Within HSE06 + spin-orbit coupling, Hg0.4375Zn0.5625Se0.9375Te0.0625/MgS0.25Se0.75, pseudomorphic on CdS0.9375Se0.0625(001) is found to have a CBO (MgS0.25Se0.75 relative to Hg0.4375Zn0.5625Se0.9375Te0.0625) of 1.49 eV, a VBO (Hg0.4375Zn0.5625Se0.9375Te0.0625 relative to MgS0.25Se0.75) of 1.24 eV, a calculated bandgap of Hg0.4375Zn0.5625Se0.9375Te0.0625 of 0.897 eV and a calculated bandgap of MgS0.25Se0.75 of 3.63 eV.
Cd0.9375Mg0.0625Se0.5625Te0.4375/Hg0.5Mg0.5Se0.625Te0.375 on CdS0.4375Te0.5625(001) was studied in HSE06 + spin-orbit coupling, where its CBO (Hg0.5Mg0.5Se0.625Te0.375 relative to Cd0.9375Mg0.0625Se0.5625Te0.4375) equals -0.186 eV, its VBO (Cd0.9375Mg0.0625Se0.5625Te0.4375 relative to Hg0.5Mg0.5Se0.625Te0.375) equals 0.0899 eV, its calculated bandgap of Cd0.9375Mg0.0625Se0.5625Te0.4375 equals 1.25 eV and its calculated bandgap of Hg0.5Mg0.5Se0.625Te0.375 equals 1.15 eV.
Si0.65625Ge0.3125Sn0.03125/Si0.9375Sn0.0625 on Ge(001) was studied in HSE06 + spin-orbit coupling, where its CBO (Si0.9375Sn0.0625 relative to Si0.65625Ge0.3125Sn0.03125) equals -0.196 eV, its VBO (Si0.65625Ge0.3125Sn0.03125 relative to Si0.9375Sn0.0625) equals 0.105 eV, its calculated bandgap of Si0.65625Ge0.3125Sn0.03125 equals 0.636 eV and its calculated bandgap of Si0.9375Sn0.0625 equals 0.545 eV.
AgNbO3/PbHf0.5Ti0.5O3, pseudomorphic on PbHf0.75Ge0.25O3(001) was studied in a dielectric-dependent hybrid + spin-orbit coupling (remark: this method failed a lab check: barrier for electrons), where its CBO (PbHf0.5Ti0.5O3 relative to AgNbO3) equals 1.08 eV.
Within HSE06 + spin-orbit coupling, GaSb/In0.9375Al0.0625As0.4375Sb0.5625 on GaSb(001) is found to have a CBO (In0.9375Al0.0625As0.4375Sb0.5625 relative to GaSb) of -0.536 eV, a VBO (GaSb relative to In0.9375Al0.0625As0.4375Sb0.5625) of 0.0779 eV, a calculated bandgap of GaSb of 0.589 eV and a calculated bandgap of In0.9375Al0.0625As0.4375Sb0.5625 of 0.131 eV.
In0.3125Ga0.6875As/Al0.125Ga0.875As0.9375Sb0.0625, pseudomorphic on GaAs(001) was studied in HSE06 + spin-orbit coupling, where its CBO (Al0.125Ga0.875As0.9375Sb0.0625 relative to In0.3125Ga0.6875As) equals 0.346 eV, its VBO (In0.3125Ga0.6875As relative to Al0.125Ga0.875As0.9375Sb0.0625) equals 0.0845 eV, its calculated bandgap of In0.3125Ga0.6875As equals 0.878 eV and its calculated bandgap of Al0.125Ga0.875As0.9375Sb0.0625 equals 1.31 eV.
AlAs/In0.5Al0.5As, pseudomorphic on AlAs(001) was studied in HSE06 + spin-orbit coupling, where its CBO (In0.5Al0.5As relative to AlAs) equals -0.0336 eV, its VBO (AlAs relative to In0.5Al0.5As) equals -0.437 eV, its calculated bandgap of AlAs equals 1.99 eV and its calculated bandgap of In0.5Al0.5As equals 1.52 eV.
Ba0.5Pb0.5TiO3/SrSn0.5Ti0.5O3, pseudomorphic on GdScO3(001) was studied in a dielectric-dependent hybrid + spin-orbit coupling (remark: this method failed a lab check: barrier for electrons), where its CBO (SrSn0.5Ti0.5O3 relative to Ba0.5Pb0.5TiO3) equals 1.43 eV.